Q: What does HSE06 give for BiGeTe3 in R-3?
A: The theoretical bandgap is 1.01 eV.

Task: estimate the r2SCAN+rVV10 result for ReSbO6 in P21/m, #11.
Answer: net spin moment 0.00 μ_B/atom